Calculated properties

crystal  system  functional  remark  length of the shortest In–S bond at the 6-coordinated In site [Å]  largest In-S separation within the 6-atom coordination shell of In [Å]  length of the shortest In–Se bond at the 6-coordinated In site [Å]  largest In-Se separation within the 6-atom coordination shell of In [Å]
single-layer α-In2Se3-structured In2SSe2 with atomic planes Se/In/S/In/Se from the bottom up  uniform polarization reversal at fixed lattice, at the transition state  r2SCAN+rVV10  not checked against measurements  2.57  3.33  2.62  2.69